Calculated properties

With r2SCAN meta-GGA, we obtain for rhombohedral Y3Co7Ga2 (R-3m, No. 166) a distance between the nearest cobalt and gallium atoms of 2.44 angstrom, a shortest Co–Co bond length of 2.46 angstrom, a distance between the nearest yttrium and cobalt atoms of 2.91 angstrom and a distance between the nearest yttrium and gallium atoms of 2.98 angstrom. With r2SCAN meta-GGA, we obtain for Co4ZnAl5 (P4/mmm) an optical absorption per unit volume of a small spherical particle in water between 400 and 700 nm of 16 μm²/μm³ and an optical absorption per unit volume of a small spherical particle in water between 700 and 1350 nm of 5.2 μm²/μm³. With r2SCAN+U, we obtain for rhombohedral Fe13O14 (R-3, No. 148) an average Bader volume of Fe of 8.9 Å3 and an average Bader volume of O of 11.7 Å3. With r2SCAN+rVV10, we obtain for tetragonal Na3I2Br (I4/mmm, No. 139) an electron effective mass in the ab plane of 0.31 m₀ and an electron effective mass along [001] of 0.30 m₀.